[hybrid DFT (HSE06)] InCuAuHf (space group No. 216) (remark: doubtful: it includes the strain energy of another functional's geometry): energy of formation = -0.32 eV per atom
[DFT (PBEsol)] defect chalcopyrite Al₂HgS₄, Cd substitutional on Al (site 1 of 2), 1 in 10: substitution energy = 2.88 eV
[r2SCAN+rVV10] Al₃GaP₂As₂ (space group No. 156), (11-20) slab, 7.9 Å film: surface energy = 0.93 J/m²
[DFT (r2SCAN)] NiZrSi (space group No. 129), (001) slab, 19.0 Å film: density of states within about 0.2 eV of the Fermi level = 0.523 states/eV per atom
[hybrid DFT (HSE06)] Al₂Ag₃Au₃ (space group No. 189), neutral Au-on-Ag antisite, 24-atom cell, from the pure elements (remark: doubtful: it includes the strain energy of another functional's geometry): defect formation energy = 0.01 eV
[GW (G0W0@r2SCAN)] Zn₂Sc₂O₅ (space group No. 164): calculated widest gap near the Fermi level = 4.586 eV, calculated gap between filled and empty levels = 4.586 eV
[DFT (r2SCAN)] AlCd₂AgS₄ (space group No. 40): calculated band gap = 1.36 eV
[WC] vanadium(III) oxyfluoride (VOF) (space group No. 92), (001) slab, 4.6 Å film: density of states within about 0.2 eV of the Fermi level = 0.575 states/eV per atom, spin polarisation near the Fermi level = 100 %, largest spin moment on one atom = 1.896 μB
[hybrid DFT (HSE06)] Fr₂HCl (space group No. 166), (10-10) slab, 8.2 Å film: calculated band gap = 2.34 eV
[DFT (PBEsol)] CoIr₂Ru₃ (space group No. 164), (10-10) slab, 6.9 Å film: work function = 4.96 eV
[hybrid DFT (HSE06)] NiFr₂Cl₆ (space group No. 225), (110) slab, 3.6 Å film: ionization potential = 7.32 eV
[MACE-MPA-0 (machine-learned potential)] MnBaP₂S₈ (space group No. 147) (remark: without LO-TO splitting): top optical phonon = 494 cm⁻¹
[PBEsol+DMFT] PdFeP (space group No. 129), (100) slab, 5.4 Å film: largest lasting moment of a d shell in the paramagnet = 1.665 μB, largest instantaneous moment of a d shell = 2.256 μB, mass enhancement of the quasiparticles = 3.102
[DFT (PBEsol)] Mn2CrGeN (space group I4/mcm) (remark: doubtful): transverse speed of sound in a polycrystal = 3.913 km/s, elastic Debye temperature = 591.7 K
[hybrid DFT (HSE06)] orthorhombic perovskite bismuth indate (space group No. 33), (010) slab, 5.6 Å film: calculated smallest direct gap = 4.045 eV
[r2SCAN+SOC] PtRu₆Nb₅ (space group No. 12), Ta substitutional on Nb (site 3 of 3), 1 in 10 (remark: doubtful: it includes the strain energy of another functional's geometry): substitution energy = -0.35 eV
[DFT (PBEsol)] PtNi3Al6 (space group P3m1), (11-20) surface, 4.1 Å film: work function = 4.69 eV
[hybrid DFT (HSE06)] Sc2NbSi2 (space group P4/mbm), Zr substituting for Sc, 1 in 12: substitution energy = -0.52 eV
[rVV10] As2Sb2TeSe2 (space group Pm): calculated band gap = 0.00 eV
[DFT (PBEsol)] AgRu (space group R-3m): calculated band gap = 0.00 eV
[DFT (r2SCAN)] AlNi₂Mo (space group No. 123), (110) slab, 3.8 Å film: density of states within about 0.2 eV of the Fermi level = 0.803 states/eV per atom
[DFT (r2SCAN)] PtFr₂H₂ (space group No. 139), Pd substitutional on Pt, 1 in 5: lattice constant a = 4.527 Å, lattice constant c = 13.63 Å, mean distance from the doped site to its 2 nearest neighbours = 1.687 Å, change in volume per atom = 0.470 %
[HSEsol] selenium (Se) (space group No. 63), (010) slab, 7.8 Å film (remark: doubtful): density of states within about 0.2 eV of the Fermi level = 0.379 states/eV per atom
[rev-vdW-DF2] ordered Sn₀.₅Ge₀.₅Se₂ (space group No. 11), two-dimensional structure, 1 layer: energy of formation = -0.14 eV per atom
[hybrid DFT (HSE06)] FeMnYSi₂ (space group No. 119), (100) slab, 3.8 Å film: net moment = 1.20 μB per atom
[DFT (PBEsol)] ZrAsS (space group No. 71): elastic Debye temperature = 435.3 K
[hybrid DFT (HSE06)] ZnPtRhNb (space group No. 119), neutral Zn-on-Pt antisite, 32-atom cell: density of states within about 0.4 eV of the Fermi level = 0.287 states/eV per atom
[MS1] PtCaAs (space group No. 26), Ba substitutional on Ca (next to 4 As and 6 Pt), 1 in 8: calculated gap between filled and empty levels = 0.000 eV
[DFT (r2SCAN)] Au3Ag2 (space group P4/m): lattice constant a = 6.491 Å, lattice constant c = 4.127 Å, density = 15.41 g/cm³, mean distance to the nearest neighbour = 2.898 Å, shortest distance between two atoms = 2.895 Å
[DFT (PBEsol)] manganese diantimonide (MnSb₂) (space group No. 205), (001) slab, 9.7 Å film: net moment = 0.80 μB per atom
[r2SCAN+SOC] InCaAs (space group No. 129), (100) slab, 12.5 Å film: density of states within about 0.2 eV of the Fermi level = 0.288 states/eV per atom
[DFT (r2SCAN)] YCaBa₂Te₄ (space group No. 10), neutral Ca-on-Y antisite, 32-atom cell: mean outward shift of the defect site's first shell of neighbours = 0.058 Å, largest shift of a host atom = 0.061 Å